Calculated properties

Task: estimate the PBEsol, with HSE06's band energies result for PtGeS (P2₁3, #198) (carriers: both).
Answer: μh (best axis, full matrix elements) 430 cm²/Vs, hole mobility weighted by the density-of-states effective mass to the power 3/2 590 cm²/Vs, τm (holes) 84 fs, p-type Seebeck coefficient magnitude predicted by that model for 10¹⁸ carriers/cm³ 470 μV/K, acoustic-phonon share of the inverse hole mobility 1/μh (nearest 5%) 5 % and hole DOS effective mass from the HSE06 band structure 1.25 m0

Task: estimate the r²SCAN result for Ir₂Pt₆BeSi₃ (111) (F-43m, #216).
Answer: surface energy γ 1.86 J/m2

Q: What does r²SCAN+rVV10 give for Cs₂PdP₂ (110) (Cmcm, #63)?
A: The surface energy γ is 0.32 J/m2.

Task: estimate the r²SCAN+rVV10 result for PrYTe₂ (R-3m, #166).
Answer: width of the energy window where the principal components of Re ε differ in sign 0.00 eV, metric chroma (C*) 35, L* 55, a* (redness/greenness) 24, CIELAB yellow-blue coordinate b* 26 and smallest principal value of ħω_p 4.80 eV